Calculated properties

At the PBEsol level, a sheet of LiTa2S4 shows a unit-cell parameter a of 3.319 angstrom and a geometric thickness (center to center of the outermost atoms) of 9.536 angstrom.